Computed values

When BaBiInO6Sr in P21, No. 4 (wavelength: 580, thickness: 500, diameter: 5, bias: 0, gap: HSE06, bands: semilocal, shift: -0.62) is calculated with HSE06, with r2SCAN's spin-orbit correction and a shift set by hand (remark: with an input set by hand), the calculated energy gap of the photodiode's absorbing layer is 1.24 eV.
We ran r2SCAN+rVV10 on a (001)-oriented surface of GeS2Sr3 in C2/m, No. 12 and found that its surface formation energy is 0.8 J/m2.